Calculated properties

| formula | symmetry | method | remark | atomic volume [A^3/atom] |
|---|---|---|---|---|
| Cr1 Pb2 | I4/mmm, no. 139 | DFT (r2SCAN) | not the ground state | 26.4 |
| Ag4 K1 Rb3 Se4 | I4mm, no. 107 | DFT (r2SCAN) | - | 27.8 |